- SrF2(111), ligand transfer F* + AlCl(CH3)2 → CH3* + AlFCl(CH3), which hands CH3 to a top Sr atom (originally bonded to 7 F), 1.29 nm² cell: HSE06-D3(BJ)//r²SCAN+rVV10 (remark: r2SCAN+rVV10 missed its lab check on barriers; a higher saddle may lie on the way) Ea from the adsorbed state 2.53 eV, ETS − E_separated reactants 0.42 eV, reverse activation barrier relative to the adsorbed products 1.48 eV, overall barrier including desorption (largest rise from any state to a later one) 3.29 eV
- (101) surface of α-cristobalite SiO2 with 4.9 Q³ silanols per nm², reaction O-H* + Ge2H6 → O-GeH3* + GeH4 (first ligand exchange; GeH3 = germyl), 1.63 nm² cell: rev-vdW-DF2//r²SCAN+rVV10 (remark: r2SCAN+rVV10 missed its lab check on barriers) activation energy Ea measured from the adsorbed state 1.84 eV, barrier height measured from the separated reactants 1.52 eV, activation barrier for the reverse reaction, starting from the adsorbed products 1.69 eV, overall energy barrier including desorption (largest rise from any state to a subsequent one) 1.84 eV